Computed values

With DFT-PBEsol, we obtain for tetragonal AlIn$_{2}$NSb$_{2}$ (I$\bar{4}$m2, no. 119) (under biaxial strain of -3% in the (001) plane) (remark: doubtful) a DOS near E$_{F}$ (about ±0.2 eV) of 0.301 states/eV per atom and an energy difference ΔE with respect to the unstrained lattice of 4.912 meV/atom.
Calculations on trigonal PdAg (P3m1, no. 156) with MS2 yield a DOS near E$_{F}$ (about ±0.2 eV) of 0.738 states/eV per atom and a mean Fermi speed of 4.359 10⁵ m/s.
Calculations on rhombohedral ordered In$_{0.8}$Ga$_{0.2}$Bi (R3m, no. 160) (under biaxial strain of +2.25% in the (0001) plane) with PBE+D4 (remark: doubtful) yield a DOS near E$_{F}$ (about ±0.2 eV) of 0.146 states/eV per atom.
With DFT-r2SCAN, we obtain for tetragonal Sn$_{2}$P (I4$_{1}$/amd, no. 141) (under biaxial strain of +2.25% in the (001) plane, other dimensions fixed) a DOS near E$_{F}$ (about ±0.2 eV) of 0.362 states/eV per atom.
With DFT (LDA), we obtain for YHF (F-43m) a DOS near E$_{F}$ (about ±0.2 eV) of 0.384 states/eV per atom and a mean Fermi speed of 4.663 10⁵ m/s.
Calculations on monoclinic VTi$_{3}$C$_{2}$N$_{2}$ (Cm, no. 8) (under biaxial strain of -3.6% in the (001) plane) with DFT-PBEsol yield a DOS near E$_{F}$ (about ±0.2 eV) of 0.395 states/eV per atom, an energy difference ΔE with respect to the unstrained lattice of 53.98 meV/atom and a half-trace of the in-plane stress tensor (compression negative) of -27.02 GPa.
With DFT-PBE, we obtain for TiOHCl (Pmm2) (-0.8% biaxial strain in the (001) plane) a DOS near E$_{F}$ (about ±0.2 eV) of 0.379 states/eV per atom, a mean Fermi speed of 2.386 10⁵ m/s, a spin polarization near E$_{F}$ of -1.47 % and a largest local magnetic moment (spin contribution) of 0.658 μB.
Calculations on rhombohedral Ti$_{2}$NbHf$_{2}$C$_{5}$ (R3m, no. 160) (under biaxial strain of -1.5% in the (0001) plane) with DFT-PBE yield a DOS near E$_{F}$ (about ±0.2 eV) of 0.234 states/eV per atom, an energy difference ΔE with respect to the unstrained lattice of 9.222 meV/atom and a half-trace of the in-plane stress tensor (compression negative) of -8.756 GPa.
Calculations on hexagonal RuZrN$_{2}$ (P$\bar{6}$m2, no. 187) with TPSS yield a DOS near E$_{F}$ (about ±0.2 eV) of 0.688 states/eV per atom.
With DFT-PBE, we obtain for cubic nickel disilicide (Fm$\bar{3}$m, no. 225) (under biaxial strain of -0.75% in the (001) plane) a DOS near E$_{F}$ (about ±0.2 eV) of 0.298 states/eV per atom, a mean Fermi speed of 6.843 10⁵ m/s, an energy difference ΔE with respect to the unstrained lattice of 0.497 meV/atom and a half-trace of the in-plane stress tensor (compression negative) of -0.790 GPa.
With optB88-vdW, we obtain for trigonal PbCdSe$_{2}$ (P3m1, no. 156) (cell parameters taken from CdHgSe$_{2}$) a DOS near E$_{F}$ (about ±0.2 eV) of 0.025 states/eV per atom.
Calculations on cubic Ga$_{4}$SbN$_{3}$ (P$\bar{4}$3m, no. 215) with LAK (remark: doubtful) yield a DOS near E$_{F}$ (about ±0.2 eV) of 0.179 states/eV per atom.
Calculations on an atomically thin sheet of CdGeSe$_{3}$ with DFT-PBE yield a DOS near E$_{F}$ (about ±0.2 eV) of 0.432 states/eV per atom.
With DFT-PBEsol, we obtain for tetragonal tungsten digermanide (I4/mmm, no. 139) ([001] axis strained uniaxially by -1.5%) a DOS near E$_{F}$ (about ±0.2 eV) of 0.250 states/eV per atom, a mean Fermi speed of 4.500 10⁵ m/s, an energy difference ΔE with respect to the unstrained lattice of 3.761 meV/atom and a uniaxial stress (tension positive) of -5.599 GPa.
Calculations on rhombohedral ordered Ge$_{0.25}$Sn$_{0.75}$C (R3m, no. 160) (at 15 GPa) with DFT-PBEsol yield a DOS near E$_{F}$ (about ±0.2 eV) of 0.181 states/eV per atom.
Calculations on NaCl-type yttrium antimonide (cell parameters taken from YBi) with DFT-PBEsol yield a DOS near E$_{F}$ (about ±0.2 eV) of 0.148 states/eV per atom, a modulus of rigidity (Hill average) of 32.98 GPa, an isotropic Young's modulus in the Voigt–Reuss–Hill (VRH) scheme of 81.53 GPa, an elastic stiffness coefficient c$_{11}$ of 125.4 GPa, an elastic stiffness coefficient c$_{12}$ of 14.52 GPa and an elastic stiffness coefficient c$_{44}$ of 22.97 GPa.